1. RuSi [P63/mmc]: PET-OMAD-S (machine-learned potential) total-energy difference E − E_P213 711.2 meV per atom